When the CH3O adsorbate on Rh(100) is calculated with r²SCAN+rVV10//rev-vdW-DF2 (remark: the same calculation in rev-vdW-DF2 missed its lab check), the reaction energy to form it from the gases CH4, H2O and H2 is 0.60 eV.
We ran r²SCAN+rVV10//rev-vdW-DF2 on Co(CO) adsorbed on Al/Co-terminated CoAl(110) precovered with 13.2 Al per nm² (0.91 nm² cell) (remark: the same calculation in rev-vdW-DF2 missed its lab check on clean surfaces; the slab's lower magnetic state isn't used) and found that its formation energy referenced to solid Co and gas-phase CH4, H2O and H2 is -0.11 eV.
When an In vacancy near the interface of HfO2 on an In-terminated InAs(001) surface (0.2 Å into the InAs from interface 2, the lower cation-terminated (001) face of InAs against HfO2, at a site bonded to 2 As + 3 O, Fermi level at the VBM of InAs, against tetragonal In) is calculated with DFT-HSE06 (remark: one site in one model; includes a wider rearrangement of the stack; the defect moves or rebonds away from this site; not converged with the cell's size; a hybrid's energy for a metal is a doubtful reference; not checked against measurements), the E_form(q = +1) is 1.40 eV and the E_form(q = -3) is 3.98 eV.
When oxygen interstitial close to the amorphous Al2O3/amorphous SiO2 interface (2.0 Å into the amorphous Al2O3 from interface 1, bonded to 3 Al at charge +2, bonded to 4 Al at charge -2, Fermi level at the VBM of amorphous Al2O3, against O2 molecules) is calculated with DFT-HSE06 (remark: one site in one model; includes a wider rearrangement of the stack; not converged with the cell's size; an unsure charge correction; not checked against measurements), the E_form(q = -2) is 3.36 eV.
When interstitial H near the interface of amorphous SiO2 on β-Ga2O3(010) (1.6 Å into the amorphous SiO2 from interface 2, bonded to 1 O at charge +1, bonded to 1 Ga at charge -1, Fermi level at the VBM of β-Ga2O3, against H2 molecules) is calculated with DFT-r2SCAN (remark: one site in one model; not checked against measurements), the E_form(q = +1) is -2.91 eV.
When a single In vacancy near where Al2O3 meets the As-terminated (001) face of In0.5Ga0.5As (8.4 Å into the In0.5Ga0.5As from interface 2, the lower As-terminated (001) face of In0.5Ga0.5As against Al2O3, at a site bonded to 4 As, Fermi level at the VBM of In0.5Ga0.5As, against tetragonal In) is calculated with HISS (remark: one site in one model; the defect moves or rebonds away from this site; not converged with the cell's size; a hybrid's energy for a metal is a doubtful reference; not checked against measurements), the E_form(q = +1) is 3.31 eV.
We ran HISS on near-interface V_Al, SiO2 on the polar faces of Al0.25Ga0.75N (5.8 Å into the Al0.25Ga0.75N from interface 1, the metal face, (0001), of Al0.25Ga0.75N against SiO2, at a site bonded to 4 N, Fermi level at the VBM of Al0.25Ga0.75N, against fcc Al) (remark: one site in one model; the defect moves or rebonds away from this site; not converged with the cell's size; a hybrid's energy for a metal is a doubtful reference; not checked against measurements) and found that its E_form(q = +2) is 7.22 eV.
We ran rev-vdW-DF2 on Ni(Me-amd) adsorbed on Si-terminated NiSi2(111) precovered with 15.6 Ni per nm² (1.15 nm² cell, Me-amd: N,N'-dimethylacetamidinate) (remark: this method missed its lab check on clean surfaces) and found that its formation energy referenced to solid Ni and gas-phase CH4, NH3 and H2 is 3.45 eV and its change in adsorption energy relative to the clean surface (positive = weaker binding) is 1.09 eV.
We ran r²SCAN+rVV10//rev-vdW-DF2 on CH2OH adsorbed on Mo(321) precovered with 6.3 I per nm² (1.11 nm² cell) (remark: the same calculation in rev-vdW-DF2 missed its lab check on clean surfaces) and found that its reaction energy to form it from the gases CH4, H2O and H2 is 1.03 eV and its change in adsorption energy relative to the clean surface (positive = weaker binding) is 0.79 eV.
We ran r²SCAN+rVV10//rev-vdW-DF2 on Al(CH3CH(CH2)CH3) adsorbed on Al/Cu-terminated η2-CuAl(001) (axes b < c < a) (remark: the same calculation in rev-vdW-DF2 missed its lab check) and found that its formation energy with Al(s), CH4(g) and H2(g) as reference states is 2.57 eV.
When interstitial O in amorphous In-Ga-Zn oxide (In:Ga:Zn = 3:1:1) (at a site where it rests at charge 0 as a peroxide ion, with O bonded to In at 2.23 Å, In at 2.26 Å, and O bonded to In at 2.08 Å, Ga at 2.14 Å, Fermi level at the conduction band minimum, against ½O2) is calculated with HISS (remark: a learned potential made the glass; not checked against measurements, and a related check on crystals missed; one site in one model; includes a lasting rearrangement of the glass), the E_form, charge state -2 is -1.19 eV.
We ran r²SCAN+rVV10//rev-vdW-DF2 on SiHCl2 adsorbed on Si-terminated Mo3Si(110) with 8.9 × 10¹⁴ atoms/cm² of predeposited Si (1.35 nm² cell) (remark: the same calculation in rev-vdW-DF2 missed its lab check on clean surfaces) and found that its reaction energy to form it from the gases HCl, SiH4 and H2 is -2.66 eV and its change in adsorption energy relative to the clean surface (positive = weaker binding) is 0.24 eV.
We ran HISS on O-vacancy defect near the interface of an amorphous La2O3 film on amorphous SiO2 (3.3 Å into the amorphous SiO2 from interface 1, at a site bonded to 2 Si, Fermi level at the VBM of amorphous La2O3, against O2 molecules) (remark: one site in one model; not checked against measurements) and found that its E_form(q = +2) is 4.17 eV, its E_form(q = +1) is 5.64 eV, its E_form(q = 0) is 6.43 eV and its E_form(q = -1) is 11.25 eV.
When Cl occupying the oxygen site in a-InGaZnO4 cooled from the melt at 270 K/ps (at an O site originally bonded to Ga at 1.87 Å, Zn at 2.03 Å, Zn at 2.05 Å, In at 2.26 Å, Fermi level at the conduction band minimum, against ½Cl2 and ½O2) is calculated with DFT-r2SCAN (remark: a learned potential made the glass; not checked against measurements; one site in one model; includes a lasting rearrangement of the glass), the E_form, charge state +1 is 1.08 eV.
When extra C atom at an interstitial site near the SiO2/Si3N4 interface (1.3 Å into the amorphous SiO2 from interface 2, bonded to 1 N + 1 O + 1 Si at charge +2, bonded to 1 O + 2 Si at charge -2, Fermi level at the VBM of amorphous Si3N4, against graphite) is calculated with DFT-r2SCAN (remark: one site in one model; its depth differs with its charge; not checked against measurements), the E_form(q = +2) is 4.03 eV and the E_form(q = +1) is 3.90 eV.
We ran DFT-HSE06 on oxygen interstitial close to the amorphous HfO2/amorphous InGaZnO4 interface (0.0 Å into the amorphous HfO2 from interface 1, bonded to 2 O at charge +2, bonded to 1 Ga + 1 Hf + 1 Zn at charge -2, Fermi level at the VBM of amorphous InGaZnO4, against O2 molecules) (remark: one site in one model; its depth differs with its charge; not checked against measurements) and found that its E_form(q = +2) is -1.44 eV.
We ran RPBE//rev-vdW-DF2 on atomic Al adsorbed on Al-terminated θ-CuAl2(001) precovered with 8.2 F per nm² (1.83 nm² cell) (remark: the same calculation in rev-vdW-DF2 missed its lab check on clean surfaces; the surface itself rearranges; may include a further rebuilding of the surface) and found that its formation energy referenced to solid Al is 0.68 eV.
When Ni(iPr-dad) adsorbed on Al-terminated Ni2Al3(10-11) (iPr-dad: 1,4-diisopropyl-1,4-diazabutadiene) is calculated with RPBE//rev-vdW-DF2 (remark: the same calculation in rev-vdW-DF2 missed its lab check), the formation energy referenced to solid Ni and gas-phase CH4, NH3 and H2 is 7.62 eV.
When SiH2Cl adsorbed on Ru/Si-terminated CsCl-type RuSi(110) precovered with 16.5 Ru per nm² (0.97 nm² cell) is calculated with optB88-vdW//rev-vdW-DF2 (remark: the same calculation in rev-vdW-DF2 missed its lab check on clean surfaces; the program warned about an electronic state; an adsorbed state may be short-lived), the reaction energy to form it from the gases SiH4, HCl and H2 is -2.61 eV and the change in adsorption energy relative to the clean surface (positive = weaker binding) is -0.48 eV.
We ran DFT-r2SCAN on fluorine interstitial close to the amorphous HfO2/amorphous InGaZn4O7 interface (0.4 Å into the amorphous InGaZn4O7 from interface 2, bonded to 2 Hf at charge +1, bonded to 1 Hf at charge -1, Fermi level at the VBM of amorphous InGaZn4O7, against F2 molecules) (remark: one site in one model; its depth differs with its charge; not checked against measurements) and found that its E_form(q = -1) is -0.86 eV.
When interstitial O in amorphous In-Ga-Zn oxide (In:Ga:Zn = 10:1:1) (at a site where it rests at charge 0 as a peroxide ion, with O bonded to In at 2.23 Å, In at 2.25 Å, and O bonded to Zn at 1.97 Å, In at 2.26 Å, In at 2.41 Å, Fermi level at the conduction band minimum, against ½O2) is calculated with HSE06 (relaxed in HSE06) (remark: a learned potential made the glass; not checked against measurements, and a related check on crystals missed; one site in one model), the E_form, charge state -2 is 0.03 eV.
When AlI2 adsorbed on Al-terminated D023-ZrAl3(110) is calculated with RPBE//rev-vdW-DF2 (remark: the same calculation in rev-vdW-DF2 missed its lab check; some starts fell apart, so it may be short-lived), the formation energy with Al(s), HI(g) and H2(g) as reference states is -2.92 eV.
We ran RPBE//rev-vdW-DF2 on a single Ru atom adsorbed on Ru(10-15) with 13.3 preadsorbed O atoms per nm² (1.35 nm² cell) (remark: the same calculation in rev-vdW-DF2 missed its lab check on clean surfaces; the layer rearranges into a higher form than its reference, and a lower one may exist; the search may have missed a lower arrangement of the layer) and found that its formation energy referenced to solid Ru is 0.66 eV and its change in adsorption energy relative to the clean surface (positive = weaker binding) is 0.30 eV.
We ran HISS on interstitial H near the Si(001)/HfSiO4 interface (3.7 Å into the Si from interface 1, the upper (001) face of Si against HfSiO4, bonded to 2 Si at charge +1, bonded to 1 Si at charge -1, Fermi level at the VBM of Si, against H2 molecules) (remark: one site in one model; not checked against measurements) and found that its E_form(q = 0) is 1.57 eV.